Task: estimate the optB88-vdW//rev-vdW-DF2 result for SiH$_2$I$_2$/iPr-amd-covered CoSi$_2$(111) (Si-terminated, 1.3 iPr-amd/nm²) (1.49 nm² cell, iPr-amd: N,N'-diisopropylacetamidinate) (remark: the same calculation in rev-vdW-DF2 missed its lab check on clean surfaces; the clean surface's cell may differ in width).
Answer: ΔΔE_ads vs. clean surface (positive = weaker binding) -0.06 eV

Task: estimate the RPBE//rev-vdW-DF2 result for Rh(acac)3 on the Zn-covered Rh(111) surface (Zn coverage 15.9 nm⁻²) (1.57 nm² cell, acac: acetylacetonate) (remark: the same calculation in rev-vdW-DF2 missed its lab check on clean surfaces; it binds differently on the clean surface).
Answer: ΔΔE_ads vs. clean surface (positive = weaker binding) -1.26 eV

Q: What does optB88-vdW//rev-vdW-DF2 give for HF/Al-terminated RuAl(100) with an F precoverage of 14.9 nm⁻² (1.07 nm² cell) (remark: the same calculation in rev-vdW-DF2 missed its lab check on clean surfaces; the surface itself rearranges; an adsorbed state may be short-lived)?
A: The ΔΔE_ads vs. clean surface (positive = weaker binding) is -0.02 eV.

Task: estimate the optB88-vdW//rev-vdW-DF2 result for Al(CH$_3$)$_3$ on Ru(0001) with 11.8 preadsorbed F atoms per nm² (1.02 nm² cell) (remark: the same calculation in rev-vdW-DF2 missed its lab check on clean surfaces; it may split as it lands; an adsorbed state may be short-lived; it binds differently on the clean surface).
Answer: ΔΔE_ads vs. clean surface (positive = weaker binding) 0.03 eV

Task: estimate the optB88-vdW//rev-vdW-DF2 result for N2H4 adsorbed on Mo(321) precovered with 1.8 acac per nm² (1.67 nm² cell, acac: acetylacetonate) (remark: the same calculation in rev-vdW-DF2 missed its lab check on clean surfaces; the layer has a lower arrangement that the search missed; the clean surface's cell may differ in width).
Answer: ΔΔE_ads vs. clean surface (positive = weaker binding) 0.10 eV

Q: What does r2SCAN+rVV10//rev-vdW-DF2 give for SiH3 adsorbed on Si-terminated tetragonal WSi2(112) precovered with 14.5 O per nm² (1.24 nm² cell) (remark: the same calculation in rev-vdW-DF2 missed its lab check on clean surfaces; the surface itself rearranges; an adsorbed state may be short-lived; the layer has a lower arrangement that the search missed; may include a further rebuilding of the surface)?
A: The ΔΔE_ads vs. clean surface (positive = weaker binding) is 0.88 eV.

Q: What does RPBE//rev-vdW-DF2 give for HCl adsorbed on Co/Si-terminated CoSi(100) precovered with 15.4 H per nm² (1.17 nm² cell) (remark: the same calculation in rev-vdW-DF2 missed its lab check on clean surfaces; it binds differently on the clean surface)?
A: The ΔΔE_ads vs. clean surface (positive = weaker binding) is 0.07 eV.

Q: What does RPBE//rev-vdW-DF2 give for H$_2$O$_2$ on Ir(111) in the presence of preadsorbed acac (3.1 ligands/nm²) (1.61 nm² cell, acac: acetylacetonate) (remark: the same calculation in rev-vdW-DF2 missed its lab check on clean surfaces; the layer has a lower arrangement that the search missed; the search may have missed a lower arrangement of the layer; the clean surface's cell may differ in width; it binds differently on the clean surface)?
A: The ΔΔE_ads vs. clean surface (positive = weaker binding) is 0.12 eV.

Task: estimate the RPBE//rev-vdW-DF2 result for SiCl$_4$ adsorbed at 2.4 (CH$_3$)$_3$CN nm⁻² precoverage on the Si-terminated tetragonal MoSi$_2$(112) surface (1.65 nm² cell) (remark: the same calculation in rev-vdW-DF2 missed its lab check on clean surfaces; the clean surface's cell may differ in width).
Answer: ΔΔE_ads vs. clean surface (positive = weaker binding) 0.09 eV

Task: estimate the optB88-vdW//rev-vdW-DF2 result for AlI3 adsorbed on Al/Sc-terminated Al3Sc(111) precovered with 2.5 (MeCp) per nm² (2.03 nm² cell) (remark: the same calculation in rev-vdW-DF2 missed its lab check on clean surfaces; the surface itself rearranges; it may split as it lands; may include a further rebuilding of the surface; the clean surface's cell may differ in width).
Answer: ΔΔE_ads vs. clean surface (positive = weaker binding) 0.90 eV

Q: What does RPBE//rev-vdW-DF2 give for Ti(N(CH3)2)3Cp adsorbed on Si-terminated C54-TiSi2(111) precovered with 3.3 N(CH3)2 per nm² (1.82 nm² cell) (remark: the same calculation in rev-vdW-DF2 missed its lab check on clean surfaces; it binds differently on the clean surface)?
A: The ΔΔE_ads vs. clean surface (positive = weaker binding) is -0.04 eV.

Task: estimate the RPBE//rev-vdW-DF2 result for SiH$_3$SiH$_2$SiH$_2$ adsorbed on Ru/Si-terminated CsCl-type RuSi(110) precovered with 7.2 Cl per nm² (0.97 nm² cell) (remark: the same calculation in rev-vdW-DF2 missed its lab check on clean surfaces; the surface itself rearranges; the layer rearranges into a higher form than its reference, and a lower one may exist; an adsorbate has partly split).
Answer: ΔΔE_ads vs. clean surface (positive = weaker binding) 2.90 eV

Q: What does optB88-vdW//rev-vdW-DF2 give for SiHCl$_3$/Si-terminated TaSi$_2$(10$\bar{1}$2) with an Br precoverage of 7.9 nm⁻² (1.53 nm² cell) (remark: the same calculation in rev-vdW-DF2 missed its lab check on clean surfaces; the surface itself rearranges; an adsorbed state may be short-lived; the layer has a lower arrangement that the search missed; may include a further rebuilding of the surface)?
A: The ΔΔE_ads vs. clean surface (positive = weaker binding) is 0.04 eV.

Task: estimate the optB88-vdW//rev-vdW-DF2 result for CoCl$_2$_ad on the CoAl(110) facet terminated by both Al and Co and already bearing CH$_3$CH(CH$_2$)CH$_3$ at a surface density of 3.3 nm⁻² (0.91 nm² cell) (remark: the same calculation in rev-vdW-DF2 missed its lab check on clean surfaces; it may split as it lands).
Answer: ΔΔE_ads vs. clean surface (positive = weaker binding) -0.07 eV